Computed values

[DFT-r2SCAN] Ta₄CuB (space group P4/mcc): volume per atom = 14.7 A^3/atom
[DFT-r2SCAN] Pr₃Ni₂Ga₂ (space group Pbcm): formation energy per atom = -0.50 eV per atom
[DFT-r2SCAN] Ti₅NbRu₄ (space group P4/mmm): resistivity × MFP, worst axis = 25.3 ×10⁻¹⁶ Ω m²
[r2SCAN+rVV10] Rb₄AuO (space group Cmcm): wavelength at the reflectance minimum = 570 nm, reflectance at the dip minimum = 4 %
[DFT-r2SCAN] SrGdFe₄C₄ (space group P4/mmm): dNN(Fe–C) = 1.91 Å, dNN(Gd–C) = 2.91 Å, dNN(Sr–C) = 3.07 Å
[DFT-HSE06] PbS3O10 (space group Pbcn): computed lowest direct bandgap = 6.76 eV, computed electronic band gap Eg with SOC included = 5.88 eV, computed min. direct gap (incl. SOC) = 5.92 eV
[r2SCAN + spin-orbit coupling] C₁₃H₉Cu₂N₃O₄ (space group Pc): hole-band spin splitting = 5 meV, magnitude of the conduction-band spin splitting = 0.00 meV
[DFT-r2SCAN] Y5Zr (space group Cm): C46 = 0.9 GPa
[DFT-r2SCAN] GdMoB4 (space group Pbam): occupation n_5d per Gd atom = 2.0, DOS-weighted average of E − E_VBM over occupied Gd 5d states = -3.78 eV, occupation n_4f per Gd atom = 7.1, DOS-weighted average of E − E_VBM over occupied Gd 4f states = -4.51 eV, occupation n_4d per Mo atom = 5.0, DOS-weighted average of E − E_VBM over occupied Mo 4d states = -3.18 eV
[DFT-r2SCAN] CaRh₃Sb₂ (space group C2/m): density of states at the Fermi level = 0.45 per eV per atom
[DFT-r2SCAN] Ce(TeO₃)₂ (space group P2₁/c): bulk elastic modulus = 46 GPa
[DFT-r2SCAN] MnSbSe₂Br (space group Pnma): average spin moment per Mn atom including induced moments = 4.93 μ_B
[DFT-r2SCAN] Nd₃Si₂S₈Br (space group C2/c): C11 = 78.2 GPa, C12 = 38.7 GPa, C13 = 31.1 GPa, C22 = 87.9 GPa, C23 = 47.6 GPa, C33 = 86.9 GPa
[DFT-r2SCAN] Cr3Mn (space group P4/mmm): interband contribution to ε2 at 0.5 eV = 31, interband contribution to ε2 at 0.75 eV = 26, interband contribution to ε2 at 1 eV = 19, interband contribution to ε2 at 1.25 eV = 18, interband contribution to ε2 at 1.5 eV = 22, interband contribution to ε2 at 2 eV = 14
[DFT-r2SCAN] Ti₂CoIr₂AgAl₂ (space group P4̄m2): formation energy per atom = -0.71 eV per atom
[r2SCAN+rVV10] SiSF2 (space group Pnna): dE_g/dP = -371 meV/GPa, computed band-gap deformation potential dE_g/d ln V = 2.79 eV, computed change in the smallest direct energy gap per unit volumetric strain = 2.79 eV, B = 7.5 GPa